Q: What does r2SCAN meta-GGA give for Cd3O9PbSi2 (space group P2_1/c)?
A: The volume is 12.9 Å^3/atom.

Q: What does r2SCAN meta-GGA give for CsIr5ScSi2 (space group P4/mmm)?
A: The E_f is -0.51 eV per atom.

Q: What does r2SCAN+rVV10 give for F2SSn2 (space group I4/mmm)?
A: The density ρ is 5.67 g cm⁻³, the decomposition energy (negative if stable) is 196 meV per atom and the cohesive energy E_c is 3.83 eV per atom.

Task: estimate the learned potential, on a structure that it relaxed and DFT didn't result for the (001) surface plane of Au6Co6Hg2Nb7Sn7 (space group Amm2).
Answer: oxygen adsorption energy predicted by a machine-learning interatomic potential on a structure optimised by the potential rather than by DFT 2.35 eV, E_ads of OOH (MLIP energy and geometry, no DFT relaxation) 4.24 eV and machine-learning force field (MLFF) ΔE_ads(O) − ΔE_ads(OOH) after MLFF relaxation with no DFT refinement -1.89 eV

Q: What does r2SCAN+U give for Cu(IO3)2 (space group P21)?
A: The magnetic moment is 0.00 Bohr magnetons per atom.

Q: What does r2SCAN+U give for Co3Mn4O14 (space group Cc)?
A: The calculated bandgap is 1.71 eV.

Task: estimate the r2SCAN meta-GGA result for the (20-1) surface plane of N5Ti2W3 (space group Cm).
Answer: specific surface energy 2.66 J/m^2

Task: estimate the r2SCAN meta-GGA result for ordered Ta0.8Nb0.2C (space group R-3m).
Answer: E_f -0.65 eV per atom

Q: What does r2SCAN meta-GGA give for Hf7Pt8AlGe8 (space group F-43m)?
A: The E_f is -0.99 eV per atom.

Q: What does r2SCAN meta-GGA give for In8S7Se15W7 (space group R3)?
A: The E_f is -0.70 eV per atom.

Task: estimate the r2SCAN meta-GGA result for Pd5Te (space group C2/m).
Answer: E_f -0.21 eV per atom

Q: What does r2SCAN meta-GGA give for Nb4Rh17Te4 (space group Cm)?
A: The volume is 17.1 Å^3/atom.